With r2SCAN, we obtain for WMnIr2 (P4/mmm) a mean atomic volume of 14 Å3/atom.
With r²SCAN+U, we obtain for ZnMo2O7 (#113) (NM calculation) a mean atomic volume of 16 Å3/atom.